Calculated properties

| formula | space group | case | functional | surface energy [J/m2] |
|---|---|---|---|---|
| PaPb3 | #221 | (211) surface | r²SCAN | 0.71 |